{"compound": "HfSeTe", "space_group": "P3m1", "system": "uniaxially strained by -1.5% along [1-100]", "method": "GGA-PBE", "density of states N(E) averaged over approximately EF ± 0.2 eV [states/eV per atom]": 0.219, "average Fermi velocity [10⁵ m/s]": 4.407}